Relaxed structures from a DFT study of GaAlAs2 (P-4m2) with C on 3.12% of the As sites (6.8×10²⁰ cm⁻³); ordered alloy, periodic array of neutral dopants, at the undoped r2SCAN lattice

They can include metastable forms, forms that only their symmetry keeps from distorting, and reference structures, such as a clean host or a free molecule. Many lattices were held, and may come from another functional.

A doped cell (16 Al, 31 As, 1 C and 16 Ga atoms), relaxed in r2SCAN on the undoped crystal's lattice:
64
Lattice="8.0284 8.0284 0 -8.0284 8.0284 0 0 8.0284 11.3381" pbc="T T T"
Ga -3.997 3.996 -0.001
Ga 3.998 3.999 0
Ga -4.032 8.046 0
Ga -0.001 7.985 0.003
Ga 0 12.091 0.006
Ga 0.001 0.341 0.244
Ga 0 3.676 0.247
As -0.001 5.936 1.404
As -4.015 6.021 1.419
As 4.015 6.023 1.421
As -4.113 10.036 1.444
As 0 10.037 1.42
As 4.113 10.035 1.445
As 0 14.141 1.407
C -0.001 2.008 1.452
Al -6.365 10.038 2.594
Al 6.365 10.038 2.594
Al -1.993 6.013 2.83
Al 1.992 6.012 2.83
Al -2.053 10.037 2.821
Al 2.053 10.036 2.821
Al -1.993 14.062 2.833
Al 1.994 14.062 2.832
As -2.017 8.028 4.243
As 2.016 8.027 4.243
As -6.061 11.988 4.173
As -2.016 12.045 4.243
As 2.016 12.044 4.243
As 6.061 11.988 4.172
As -1.966 16.118 4.173
As 1.967 16.118 4.173
Ga -0.001 4.031 5.642
Ga -4.058 8.046 5.633
Ga 4.059 8.048 5.631
Ga -4.058 12.03 5.632
Ga 4.058 12.03 5.632
Ga 0 16.049 5.644
Ga -0.001 8.04 5.668
Ga 0 12.037 5.667
As 0 6.028 7.093
As -4.023 10.038 7.086
As 0 10.039 7.102
As 4.023 10.039 7.085
As -0.001 14.048 7.091
As -4.013 14.053 7.083
As 4.014 14.052 7.085
As 0 18.069 7.072
Al -2.02 10.038 8.522
Al 2.02 10.039 8.522
Al -1.996 14.009 8.533
Al 1.995 14.009 8.532
Al -6.031 14.094 8.533
Al 6.033 14.094 8.533
Al -1.996 18.066 8.502
Al 1.996 18.066 8.502
As -2.014 16.049 9.916
As 2.012 16.049 9.915
As -2.013 20.082 9.916
As 2.013 20.082 9.917
As -1.944 12.006 9.985
As 1.945 12.008 9.985
As -6.082 16.098 9.983
As 6.083 16.098 9.984
Ga 4.031 16.075 11.336
